{"formula": "AgCrF6", "sg": "P-1, No. 2", "xc": "r²SCAN+U", "net spin moment [μB/atom]": 0.12}
{"formula": "NdZnGa3", "sg": "I4mm", "xc": "anisotropic Eliashberg theory in r²SCAN", "anisotropic Eliashberg Tc (r2SCAN, with any spin-orbit correction) [K]": 0.0}
{"formula": "Sr5Si2Bi", "sg": "I4/mcm", "xc": "r²SCAN+rVV10", "B0 [GPa]": 35}
{"formula": "GaAl3As4", "sg": "P-43m, No. 215", "xc": "strained cells' levels (r²SCAN, without spin-orbit coupling)", "electron DP constant [eV]": 2.8}
{"formula": "TiW", "sg": "Cmmm, No. 65", "xc": "DFT (r2SCAN)", "E_f [eV per atom]": 0.01}
{"formula": "Fe5(PO4)4", "sg": "P-1, No. 2", "xc": "r²SCAN+U", "calculated minimum direct band gap [eV]": 1.12}
{"formula": "Ca2Au7Al3", "sg": "P2/m, No. 10", "xc": "DFT (r2SCAN)", "Fermi-surface variation of the superconducting energy gap Δ calculated with r2SCAN [%]": 56, "coherence length ξ of the defect-free superconductor [nm]": 223, "clean-limit London penetration depth (r2SCAN) [nm]": 48, "r2SCAN-calculated λ × mean-squared phonon energy [meV²]": 113, "α²F-weighted log-average phonon energy from r2SCAN [meV]": 5.3}
{"formula": "Ba2CaP2", "sg": "P21/c, No. 14", "xc": "hybrid DFT (HSE06)", "largest principal value of the lattice thermal conductivity tensor at 300 K (HSE06, phonon BTE) [W m⁻¹ K⁻¹]": 0.93}
{"formula": "scandium tellurate", "sg": "P321, No. 150", "xc": "HSE06, on the structure from r²SCANh", "optical dielectric constant ε∞ calculated with HSE06": 3.77}
{"formula": "La3Ni2Ge2", "sg": "Immm, No. 71", "xc": "DFT (PBEsol)", "net spin moment [μB/atom]": 0.00}
{"formula": "ZnSbO3", "sg": "R3, No. 146", "xc": "DFT (r2SCAN)", "V/N [Å3/atom]": 11.9}
{"formula": "GaSiO3", "sg": "P-31m, No. 162", "xc": "a model fitted to full electron-phonon transport (PBEsol, on bands fitted to HSE06's)", "maximum n-type power factor (direction-averaged, from a model fitted to full matrix elements) [μW/(cm K²)]": 4.2}